{"compound": "CaZnNI", "space_group": "Pnma", "method": "DFT (r2SCAN)", "volumetric mass density [g/cm3]": 4.07, "signed distance to the hull of all other phases (positive above) [meV atom⁻¹]": 63, "atomisation energy per atom [eV per atom]": 3.38}
{"compound": "In2NbS2", "space_group": "R3m, no. 160", "method": "r2SCAN+rVV10, for the best-conducting or the mean polarisation", "lowest plasmon energy for the most conductive or the average polarisation [eV]": 4.17}
{"compound": "GeNbS4", "space_group": "C2/m, no. 12", "method": "DFT (r2SCAN)", "volumetric mass density [g/cm3]": 3.96, "atomisation energy per atom [eV per atom]": 4.40, "D(E_F) [per eV per atom]": 0.258}
{"compound": "GeSb2I2", "space_group": "R-3m, no. 166", "method": "hybrid DFT (HSE06)", "theoretical minimum direct band gap [eV]": 1.27}
{"compound": "KNaS", "space_group": "P4/nmm, no. 129", "method": "DFT (r2SCAN)", "average volume per atom [Å3/atom]": 25.8}
{"compound": "ThAlSiC2", "space_group": "P3m1, no. 156", "system": "wavelength: 633, thickness: 10", "method": "DFT (r2SCAN)", "lowest plasma energy E_p over electric-field directions [eV]": 3.68, "R(633 nm) [%]": 51, "−Re(ε)/Im(ε) at a wavelength of 633 nm": 0.00, "lightness index L*": 79, "a* (+ red, − green)": -5, "CIELAB yellow-blue coordinate b*": 5}
{"compound": "Li2SnGe", "space_group": "I4/mmm", "method": "DFT (r2SCAN)", "volumetric mass density [g/cm3]": 4.70, "signed distance to the hull of all other phases (positive above) [meV atom⁻¹]": 41, "atomisation energy per atom [eV per atom]": 2.85, "D(E_F) [per eV per atom]": 0.29}
{"compound": "CaYbRhH6", "space_group": "F-43m", "method": "DFT-PBEsol", "average volume per atom [Å3/atom]": 9.8}
{"compound": "Hf2ZrSnN", "space_group": "Cmcm, no. 63", "method": "PBEsol, fully quasi-harmonic", "fully quasi-harmonic average linear thermal expansivity at 300 K using the PBEsol functional [ppm/K]": 8.3}
{"compound": "Bi2NiMnO6", "space_group": "R3, no. 146", "method": "r2SCAN+U", "electron effective mass [m_e]": 0.70}
{"compound": "MgRuAs", "space_group": "P4/nmm, no. 129", "method": "DFT (r2SCAN)", "average volume per atom [Å3/atom]": 17.0}
{"compound": "KCaP", "space_group": "Pnma, no. 62", "method": "r2SCAN+rVV10", "volumetric mass density [g/cm3]": 2.18, "atomisation energy per atom [eV per atom]": 3.20}
{"compound": "YI3", "space_group": "Cmcm, no. 63", "method": "r2SCAN+rVV10", "volumetric mass density [g/cm3]": 5.36, "atomisation energy per atom [eV per atom]": 3.76, "measured": "YI3 (R-3): cohesive energy = 3.46 eV per atom (heats of formation); YI3 (trigonal, R-3): density = 4.62 g/cm³"}
{"compound": "CaSc2S4", "space_group": "Pnma, no. 62", "method": "DFT (r2SCAN)", "theoretical minimum direct band gap [eV]": 1.65}
{"compound": "BaAl3Ge", "space_group": "I4mm, no. 107", "method": "DFT (r2SCAN)", "spectral width of the hyperbolic region [eV]": 0.00, "C* value in CIELAB colour space": 1, "lightness index L*": 81, "a* (+ red, − green)": 0.00, "CIELAB yellow-blue coordinate b*": -1, "lowest plasma energy E_p over electric-field directions [eV]": 3.40}
{"compound": "half-Heusler LiZnP", "method": "DD-r2SCANH with spin-orbit coupling", "smallest vertical gap relative to the band gap E_g, both from DD-r2SCANH [eV]": 0.69}